First-principles data

1. SnMg₂S₄ [P4₁22]: r2SCAN bulk elastic modulus 68 GPa